Calculated properties

r²SCAN+rVV10 gives the reaction O-InMe2* + H2O2 → O-InMe(OMe)* + H2O (oxidant's insertion; following O-H* + InMe3 → O-InMe2* + CH4; the grafted In is bonded to one O and one OH of the surface) on α-cristobalite SiO2(101) at a hydroxyl coverage of 4.9 nm⁻² (one OH per silanol Si) (slab area 1.63 nm² per cell) (remark: not checked against measurements) an energy change on reactant adsorption (adsorbed minus separated) of -0.94 eV and an overall reaction energy at the most favourable site found (isolated reactants → isolated products) of -3.35 eV.